SevenNet-l3i5 (machine-learned potential) gives MnVAsP (space group P3m1) a Hill shear modulus of 53.27 GPa, an E_VRH of 143.4 GPa, a single-crystal elastic constant C11 of 181.8 GPa, a single-crystal elastic constant C12 of 112.7 GPa, a single-crystal elastic constant C13 of 160.8 GPa and a single-crystal elastic constant C33 of 264.1 GPa.
SevenNet-0 (machine-learned potential) gives ordered Sn₀.₂₅Ge₀.₂₅Si₀.₅O₂ (space group No. 6) a Hill shear modulus of 131.8 GPa and an E_VRH of 335.2 GPa.
PET-OMat-S (machine-learned potential) predicts that HgVAl4Se8 (space group F-43m) has a Hill shear modulus of 24.89 GPa, an E_VRH of 66.16 GPa, a single-crystal elastic constant C11 of 81.82 GPa, a single-crystal elastic constant C12 of 55.82 GPa, a single-crystal elastic constant C44 of 38.39 GPa and a Poisson's ratio from the Hill-averaged bulk and shear moduli of 0.329.
MACE-MPA-0 (machine-learned potential) gives In4GaAlAs6 (space group Cm) a Hill shear modulus of 23.46 GPa, an E_VRH of 61.79 GPa, a Poisson's ratio from the Hill-averaged bulk and shear moduli of 0.317, a Vickers hardness (empirical model) of 3.543 GPa, a longitudinal wave speed c_L in a polycrystal of 4.164 km/s and a speed of sound (shear waves, polycrystal) of 2.157 km/s.
SevenNet-0 (machine-learned potential) predicts that ordered Mg₀.₅Zn₀.₅Se (space group No. 156) has a Hill shear modulus of 19.06 GPa, an E_VRH of 50.71 GPa, a single-crystal elastic constant C11 of 75.29 GPa, a single-crystal elastic constant C12 of 39.15 GPa, a single-crystal elastic constant C13 of 32.82 GPa and a single-crystal elastic constant C33 of 88.60 GPa.
PET-OMat-S (machine-learned potential) gives KMgNdHg (space group No. 216) a Hill shear modulus of 11.38 GPa, an E_VRH of 29.76 GPa, a single-crystal elastic constant C11 of 33.12 GPa, a single-crystal elastic constant C12 of 22.01 GPa, a single-crystal elastic constant C44 of 18.33 GPa and a Poisson's ratio from the Hill-averaged bulk and shear moduli of 0.307.
DFT (PBE) gives CdZnW2O8 (space group P2) a Hill shear modulus of 36.48 GPa, an E_VRH of 98.87 GPa, a Poisson's ratio from the Hill-averaged bulk and shear moduli of 0.355, a longitudinal wave speed c_L in a polycrystal of 4.639 km/s and a speed of sound (shear waves, polycrystal) of 2.198 km/s.
PET-OMat-S (machine-learned potential) gives Cd3Sb2 (space group Pn-3m) a Hill shear modulus of 2.45 GPa, an E_VRH of 7.19 GPa, a single-crystal elastic constant C11 of 41.96 GPa, a single-crystal elastic constant C12 of 38.67 GPa, a single-crystal elastic constant C44 of 3.19 GPa and a Poisson's ratio from the Hill-averaged bulk and shear moduli of 0.470.
GFN1-xTB (tight binding) gives ordered AlP₀.₇₅As₀.₂₅ (space group No. 6) a Hill shear modulus of 35.27 GPa, an E_VRH of 90.45 GPa, a Poisson's ratio from the Hill-averaged bulk and shear moduli of 0.282, a Vickers hardness (empirical model) of 5.326 GPa, a longitudinal wave speed c_L in a polycrystal of 6.595 km/s and a speed of sound (shear waves, polycrystal) of 3.633 km/s.
PET-MAD-S 1.6 (machine-learned potential) predicts that V₂NbCN₂ (space group No. 6) has a Hill shear modulus of 151.1 GPa, an E_VRH of 380.3 GPa, a Poisson's ratio from the Hill-averaged bulk and shear moduli of 0.259, a longitudinal wave speed c_L in a polycrystal of 8.602 km/s, a speed of sound (shear waves, polycrystal) of 4.909 km/s and an elastic-constant Debye temperature T_D of 745.0 K.
PET-OMat-S (machine-learned potential) predicts that fluorite-type NbH₂ has a Hill shear modulus of 74.37 GPa, an E_VRH of 197.7 GPa, a single-crystal elastic constant C11 of 272.6 GPa, a single-crystal elastic constant C12 of 153.2 GPa, a single-crystal elastic constant C44 of 86.12 GPa and a Poisson's ratio from the Hill-averaged bulk and shear moduli of 0.329.
SevenNet-0+D3(BJ) (machine-learned potential) gives ordered Mg₀.₅Cd₀.₅Ga₂O₄ (space group No. 216) a Hill shear modulus of 55.88 GPa, an E_VRH of 151.1 GPa, a single-crystal elastic constant C11 of 210.3 GPa, a single-crystal elastic constant C12 of 149.5 GPa, a single-crystal elastic constant C44 of 83.97 GPa and a Poisson's ratio from the Hill-averaged bulk and shear moduli of 0.352.
MACE-MPA-0 (machine-learned potential) predicts that Zr₂Ta₃C₅ (space group No. 166) has a Hill shear modulus of 206.5 GPa, an E_VRH of 511.9 GPa, a single-crystal elastic constant C11 of 591.8 GPa, a single-crystal elastic constant C12 of 184.2 GPa, a single-crystal elastic constant C13 of 205.2 GPa and a single-crystal elastic constant C33 of 578.6 GPa.
MACE-MPA-0 (machine-learned potential) gives ordered Al₀.₈In₀.₂N (space group No. 166) a Hill shear modulus of 152.0 GPa, an E_VRH of 372.3 GPa, a single-crystal elastic constant C11 of 447.8 GPa, a single-crystal elastic constant C12 of 133.9 GPa, a single-crystal elastic constant C13 of 83.27 GPa and a single-crystal elastic constant C33 of 531.6 GPa.
PET-OMat-S (machine-learned potential) gives Ga₃As₃N₈ (space group No. 6) a Hill shear modulus of 57.94 GPa and an E_VRH of 143.1 GPa.
PET-MAD-S 1.6 (machine-learned potential) gives NaMoS3 (space group Pm-3m) a Hill shear modulus of 20.47 GPa, an E_VRH of 57.20 GPa, a single-crystal elastic constant C11 of 180.4 GPa, a single-crystal elastic constant C12 of 49.25 GPa, a single-crystal elastic constant C44 of 6.81 GPa and a Poisson's ratio from the Hill-averaged bulk and shear moduli of 0.398.